Simulation summary

- FeCaSi2 (P2_1/m): r²SCAN elastic stiffness C46 1.8 GPa
- Cr4RhPd (F-43m): r²SCAN elastic stiffness C11 199 GPa, elastic stiffness C12 77.8 GPa, elastic stiffness C44 69.3 GPa
- Au3Ag4Pd2 (C2/m): r²SCAN elastic stiffness C46 3.5 GPa
- SnTaHf (P4/nmm): r²SCAN (remark: elastically unstable) elastic stiffness C11 162 GPa, elastic stiffness C12 171 GPa, elastic stiffness C13 102 GPa, elastic stiffness C33 250 GPa, elastic stiffness C44 55.2 GPa, elastic stiffness C66 146 GPa
- FeZnF4 (Cmmm): r2SCAN+U elastic stiffness C11 198 GPa, elastic stiffness C12 34.3 GPa, elastic stiffness C13 109 GPa, elastic stiffness C22 212 GPa, elastic stiffness C23 85.2 GPa, elastic stiffness C33 184 GPa
- AuSr2P (P2_1/m): r2SCAN+rVV10 elastic stiffness C44 41.0 GPa, elastic stiffness C55 24.7 GPa, elastic stiffness C66 26.9 GPa, elastic stiffness C15 9.6 GPa, elastic stiffness C25 -4.9 GPa, elastic stiffness C35 -9.0 GPa
- CuAgF3 (P-1): r²SCAN elastic stiffness C45 -0.3 GPa, elastic stiffness C46 2.8 GPa, elastic stiffness C56 -0.9 GPa
- C14H15NO2 (P-1): r2SCAN+rVV10 elastic stiffness C24 -1.9 GPa, elastic stiffness C25 -1.5 GPa, elastic stiffness C26 2.1 GPa, elastic stiffness C34 4.8 GPa, elastic stiffness C35 -3.2 GPa, elastic stiffness C36 -1.3 GPa
- MnNi6Ir2 (P-1): r²SCAN elastic stiffness C11 385 GPa, elastic stiffness C12 143 GPa, elastic stiffness C13 123 GPa, elastic stiffness C22 387 GPa, elastic stiffness C23 152 GPa, elastic stiffness C33 366 GPa
- Zn9Rh2Y3 (Immm): r²SCAN elastic stiffness C11 165 GPa, elastic stiffness C12 52.7 GPa, elastic stiffness C13 85.0 GPa, elastic stiffness C22 131 GPa, elastic stiffness C23 86.9 GPa, elastic stiffness C33 132 GPa
- Sc3IrAl3Si2 (P-62m): r²SCAN elastic stiffness C11 218 GPa, elastic stiffness C12 59.2 GPa, elastic stiffness C13 74.6 GPa, elastic stiffness C33 234 GPa, elastic stiffness C44 109 GPa
- Sn3Pt2Y3 (Cmcm): r²SCAN elastic stiffness C11 167 GPa, elastic stiffness C12 60.7 GPa, elastic stiffness C13 83.7 GPa, elastic stiffness C22 172 GPa, elastic stiffness C23 61.5 GPa, elastic stiffness C33 148 GPa
- VAgSrO4 (P2_1/m): r²SCAN (remark: elastically unstable) elastic stiffness C44 -7.2 GPa, elastic stiffness C55 26.9 GPa, elastic stiffness C66 8.3 GPa, elastic stiffness C15 -20.7 GPa, elastic stiffness C25 -10.9 GPa, elastic stiffness C35 12.4 GPa
- SnZnY2Ge (Pmmn): r²SCAN elastic stiffness C44 37.8 GPa, elastic stiffness C55 46.3 GPa, elastic stiffness C66 52.7 GPa
- ZnNb4B (P4/mcc): r²SCAN elastic stiffness C11 278 GPa, elastic stiffness C12 143 GPa, elastic stiffness C13 135 GPa, elastic stiffness C33 296 GPa, elastic stiffness C44 127 GPa, elastic stiffness C66 117 GPa
- MnNd4OSe6 (P6_3mc): r²SCAN elastic stiffness C11 111 GPa, elastic stiffness C12 55.1 GPa, elastic stiffness C13 45.7 GPa, elastic stiffness C33 129 GPa, elastic stiffness C44 28.0 GPa
- SrMg5Ag2 (Immm): r²SCAN elastic stiffness C11 46.6 GPa, elastic stiffness C12 31.7 GPa, elastic stiffness C13 35.5 GPa, elastic stiffness C22 72.5 GPa, elastic stiffness C23 24.1 GPa, elastic stiffness C33 60.5 GPa
- K6Na2MnW6O24·12H2O (R-3m): r2SCAN+U elastic stiffness C11 60.2 GPa, elastic stiffness C12 34.4 GPa, elastic stiffness C13 24.4 GPa, elastic stiffness C33 48.6 GPa, elastic stiffness C44 10.6 GPa, elastic stiffness C14 2.4 GPa
- Mo2ScYC3 (Cm): r²SCAN elastic stiffness C44 83.2 GPa, elastic stiffness C55 77.9 GPa, elastic stiffness C66 88.1 GPa, elastic stiffness C15 -31.7 GPa, elastic stiffness C25 -0.9 GPa, elastic stiffness C35 -5.4 GPa
- C4H14CoN2O6P2 (C2/c): r2SCAN+rVV10 elastic stiffness C46 -2.4 GPa
- Bi3La2Ca (Immm): r2SCAN+rVV10 elastic stiffness C11 65.3 GPa, elastic stiffness C12 18.1 GPa, elastic stiffness C13 52.7 GPa, elastic stiffness C22 103 GPa, elastic stiffness C23 20.7 GPa, elastic stiffness C33 59.8 GPa
- CrCoLa2O6 (R-3): r2SCAN+U elastic stiffness C11 311 GPa, elastic stiffness C12 137 GPa, elastic stiffness C13 120 GPa, elastic stiffness C33 318 GPa, elastic stiffness C44 104 GPa, elastic stiffness C14 4.9 GPa
- GaZn2Y8 (C2/m): r²SCAN elastic stiffness C11 82.2 GPa, elastic stiffness C12 30.2 GPa, elastic stiffness C13 40.7 GPa, elastic stiffness C22 85.5 GPa, elastic stiffness C23 38.6 GPa, elastic stiffness C33 72.2 GPa
- Sr3AgZn (P21/m): r²SCAN elastic stiffness C44 12.7 GPa, elastic stiffness C55 9.6 GPa, elastic stiffness C66 12.6 GPa, elastic stiffness C15 -0.3 GPa, elastic stiffness C25 1.9 GPa, elastic stiffness C35 -3.2 GPa